DFT results

1. diamond (carbon), defect pair of an O substitutional and a Ge substitutional (OC–GeC), defect charge -1, electron spin 1/2, point symmetry ~C1: HSE06 net spin on all the C atoms 0.90 electrons, net spin on all the Ge atoms 0.00 electrons, net spin on all the O atoms 0.10 electrons
2. 3C-silicon carbide (space group F-43m), Mo at the Si position (MoSi), 3C polytype, q = 0, S = 1, near-Td: DD-PBE0 on HSE06 geometries net spin on all the C atoms 0.21 electrons, net spin on all the Mo atoms 1.53 electrons, net spin on all the Si atoms 0.26 electrons
3. beta-gallium(III) oxide, defect pair of Si at the Ga position and C at the O position (SiGa–CO), charge state 0, S = 1/2, at the Ga site coordinated by 4 O (mean bond length 1.84 Å) and the O site coordinated by 3 Ga (mean bond length 1.87 Å), approximately C1 symmetry: r2SCAN on HSE06 geometries net spin on all the C atoms 0.80 electrons, net spin on all the Ga atoms 0.00 electrons, net spin on all the O atoms 0.17 electrons, net spin on all the Si atoms 0.03 electrons